DFT results

| crystal | system | functional | remark | result |
|---|---|---|---|---|
| Ti₂Ga₃/N-terminated diamond(111) | - | r²SCAN with HSE06 band edges | this method failed its lab check | n-SBH 0.85 eV; p-SBH 4.45 eV |
| I-42d AgAlTe2(110) on P-4m2 InGaSb2(112) [zincblende (110)], fit 2 | - | r²SCAN+rVV10 | not checked against measurements | E_v(AgAlTe₂) - E_v(InGaSb₂) -0.73 eV; E_c(AgAlTe₂) - E_c(InGaSb₂) 1.00 eV |
| Sb in place of Si at the interface of ZrSi(001) on Si(111) | 1.95×10¹⁴ per cm² | r²SCAN | the contact is strongly strained; an idealized interface; this method failed its lab check | relative energy (Si site in bulk-like ZrSi vs. main interface site) 1.47 eV |
| P42/mnm IrO2(100) on F-43m SiC(110) | - | r²SCAN+rVV10 | - | minimum distance across the interface d_min 1.67 Å; interface dipole potential 0.29 eV |